* gaseous MgH(NHMe), name: hydrido(methylamido)magnesium: G0W0@ωB97X-D3(BJ)//ωB97X-D3(BJ) binding energy of occupied level 1 counted down from the HOMO, degenerate levels counted once 8.2 eV
* gaseous SiCl3(OiPr), name: trichloro(isopropoxy)silane: G0W0@ωB97X-D3(BJ)//ωB97X-D3(BJ) binding energy of occupied level 1 counted down from the HOMO, degenerate levels counted once 11.3 eV, binding energy of occupied level 2 counted down from the HOMO, degenerate levels counted once 11.8 eV, binding energy of occupied level 3 counted down from the HOMO, degenerate levels counted once 12.0 eV, binding energy of occupied level 4 counted down from the HOMO, degenerate levels counted once 12.3 eV, binding energy of occupied level 5 counted down from the HOMO, degenerate levels counted once 12.9 eV, binding energy of occupied level 6 counted down from the HOMO, degenerate levels counted once 12.9 eV
* gaseous Hf(OMe)4(thf), name: tetramethoxo(tetrahydrofuran)hafnium: G0W0@ωB97X-D3(BJ)//ωB97X-D3(BJ) (remark: not checked against measurements) binding energy of occupied level 1 counted down from the HOMO, degenerate levels counted once 9.6 eV, binding energy of occupied level 2 counted down from the HOMO, degenerate levels counted once 9.9 eV, binding energy of occupied level 3 counted down from the HOMO, degenerate levels counted once 10.2 eV, binding energy of occupied level 4 counted down from the HOMO, degenerate levels counted once 10.6 eV, binding energy of occupied level 5 counted down from the HOMO, degenerate levels counted once 11.1 eV, binding energy of occupied level 6 counted down from the HOMO, degenerate levels counted once 12.2 eV
* gaseous Ge(SH)2, name: bis(sulfanyl)germanium: G0W0@ωB97X-D3(BJ)//ωB97X-D3(BJ) binding energy of occupied level 1 counted down from the HOMO, degenerate levels counted once 9.4 eV, binding energy of occupied level 2 counted down from the HOMO, degenerate levels counted once 9.7 eV, binding energy of occupied level 3 counted down from the HOMO, degenerate levels counted once 10.8 eV, binding energy of occupied level 4 counted down from the HOMO, degenerate levels counted once 11.5 eV, binding energy of occupied level 5 counted down from the HOMO, degenerate levels counted once 13.5 eV, binding energy of occupied level 6 counted down from the HOMO, degenerate levels counted once 14.1 eV